* unsupported (001) thin film of I41/amd anatase TiO2 with a thickness of 8 metal-atom layers, clean surface: PBEsol on r2SCAN+rVV10 geometries (remark: not checked against measurements) γ_surf (mean of both faces) 1.10 J/m2, vacuum-level difference ΔE_vac between the two sides (absolute value) 0.00 eV
* wurtzite Al0.75Sc0.25N with oxygen substituted on 6.25% of anion sites and a compensating cation-vacancy concentration of 2.08% of cation sites, (0001) film, equibiaxial strain -1%, one SQS realization, cell contents Al35Sc12N45O3: HSE06 on r2SCAN+rVV10 geometries (remark: this method missed its lab check) calculated bandgap (counting any defect levels) 4.66 eV